DFT results

We ran r2SCAN+rVV10 on ilmenite-type zinc metatitanate (space group R-3, #148) and found that its incompressibility is 200 GPa. When a RbLaO2(0001) [R-3m]/CaBr2(010) [Pnnm] heterostructure, coincidence cell 2 is calculated with r2SCAN+rVV10 with HSE06 band edges, the barrier height for holes going from the film to the substrate is 4.73 eV and the barrier height for electrons going from the substrate to the film is 3.59 eV. We ran r2SCAN+rVV10 with HSE06 band edges on a SiO2(01-11) [P3_221]/NaBr(110) [Fm-3m] heterostructure and found that its barrier height for holes going from the film to the substrate is -1.64 eV and its barrier height for electrons going from the substrate to the film is 0.884 eV. When a film of ScTe(10-11) [P6_3/mmc] on Au(100) [Fm-3m] is calculated with r2SCAN+rVV10, the interface separation energy is 2.49 J m⁻², the shortest nearest-neighbour distance across the interface is 2.74 Å and the V_CPD is -1.53 eV.